DFT results

| compound | space group | method | incompressibility [GPa] |
|---|---|---|---|
| CoSO3·5H2O | P1, No. 1 | r2SCAN+rVV10 | 38 |
| Ba2CrMn2P2O2 | I4/mmm, No. 139 | r²SCAN | 73 |
| MgBe2S3 | Cc, No. 9 | r²SCAN | 82 |
| GaGe3Sb | Imma, No. 74 | r2SCAN+rVV10 | 63 |